DFT results

* Sc3BiSeTe5 in Cm, -1% biaxial strain in the (100) plane: r2SCAN+rVV10 cell volume per atom 29.9 Å3/atom
* V4WRu in Cmmm, -3% biaxial strain in the (001) plane, other dimensions held: DFT (r2SCAN) (remark: without LO-TO splitting) highest phonon wavenumber at q = 0 (without LO–TO splitting) 372 cm-1
* RbYIn2F6 in R3: DFT-PBEsol bulk elastic modulus 7 GPa
* TeP2O6F2 in P-3: r2SCAN+D3(BJ) lowest zone-center optical phonon frequency (negative if imaginary) -29.76 cm-1